(001)-oriented tetragonal AlIn2Sb3 surface in I-4m2, No. 119 by r2SCAN+rVV10 -> surface energy γ 0.73 J/m^2
HfIr in Cmcm, (131) surface by r2SCAN -> surface energy γ 1.99 J/m^2
(120)-oriented orthorhombic IrLaO3 surface in Pnma, No. 62 by r2SCAN -> surface energy γ 1.40 J/m^2
(101)-oriented tetragonal ZnBeGe2As4 surface in P-42c, No. 112 by r2SCAN -> surface energy γ 0.91 J/m^2
(10-10)-oriented hexagonal Nd3LiSiS7 surface in P63, No. 173, another cut by r2SCAN -> surface energy γ 0.72 J/m^2
hexagonal BAs (boron arsenide) in P63mc, No. 186, (10-16) surface by r2SCAN+rVV10 -> surface energy γ 1.85 J/m^2
Bi9Sn8Te9 in C2/m, (11-1) surface by r2SCAN+rVV10 (remark: perhaps lowered by a distortion) -> surface energy γ 0.37 J/m^2
Co2FeAl in P4/mmm, (001) surface by r2SCAN -> surface energy γ 2.74 J/m^2
(10-10)-oriented hexagonal Y2CSe surface in P63/mmc, No. 194 by r2SCAN -> surface energy γ 1.01 J/m^2
CsAg7Bi8F32 in Immm, (011) surface by r2SCAN -> surface energy γ 0.36 J/m^2
(20-3)-oriented monoclinic W11TaTi8N20 surface in Pm, No. 6 by r2SCAN -> surface energy γ 2.69 J/m^2
(100)-oriented monoclinic WNaO3 surface in C2/m, No. 12 by r2SCAN -> surface energy γ 0.45 J/m^2
monoclinic Gd2O3 in C2/m, (401) surface by r2SCAN -> surface energy γ 0.99 J/m^2
(011)-oriented orthorhombic CrCa2O4 surface in Pbam, No. 55 by r2SCAN -> surface energy γ 0.72 J/m^2
Cd7Sb2Te4 in P42/nmc, (101) surface by r2SCAN+rVV10 (remark: may be polar) -> surface energy γ 0.43 J/m^2
(001)-oriented orthorhombic Nb6I13F surface in C2221, No. 20 by r2SCAN+rVV10 -> surface energy γ 0.22 J/m^2
(331)-oriented cubic Hf2Ac2O7 surface in Fd-3m, No. 227 by r2SCAN -> surface energy γ 1.24 J/m^2
(001)-oriented orthorhombic AuBa2O3 surface in Cmcm, No. 63 by r2SCAN+rVV10 -> surface energy γ 0.85 J/m^2
(100)-oriented monoclinic Fe12Sb2O21 surface in P2/c, No. 13 by r2SCAN+U -> surface energy γ 0.05 J/m^2
(001)-oriented orthorhombic SnGaZnAs3 surface in Imm2, No. 44 by r2SCAN+rVV10 (remark: may be polar) -> surface energy γ 1.43 J/m^2
TiWC2 in P63/mmc, (20-21) surface by r2SCAN -> surface energy γ 3.17 J/m^2
(001)-oriented monoclinic NaSbSe2 surface in P21/c, No. 14 by r2SCAN+rVV10 -> surface energy γ 0.28 J/m^2
Ti3Al7 in P-4m2, (112) surface by r2SCAN -> surface energy γ 1.81 J/m^2
(0001)-oriented rhombohedral NiCu7O4 surface in R-3m, No. 166 by r2SCAN -> surface energy γ 0.91 J/m^2
SrSiAs2 in I-42d, (101) surface by r2SCAN (remark: may be polar) -> surface energy γ 0.75 J/m^2
(211)-oriented L12 yttrium trialuminide surface by r2SCAN -> surface energy γ 1.11 J/m^2
(0001)-oriented trigonal Au3Pt13Ti4 surface in P-3m1, No. 164 by r2SCAN -> surface energy γ 0.97 J/m^2
(11-20)-oriented hexagonal Ni4ScSi surface in P63/mmc, No. 194, no spin by r2SCAN -> surface energy γ 2.02 J/m^2
(010)-oriented orthorhombic SnSi2O5 surface in Pnna, No. 52 by r2SCAN -> surface energy γ 0.25 J/m^2
hexagonal LuAlO3 (LuAP) in P63/mmc, No. 194, (21-30) surface by r2SCAN -> surface energy γ 1.26 J/m^2
SrLaAlGeO6 in F-43m, (110) surface by r2SCAN -> surface energy γ 1.58 J/m^2
(10-10)-oriented trigonal CdY4AgNa3F18 surface in P3, No. 143 by r2SCAN -> surface energy γ 0.60 J/m^2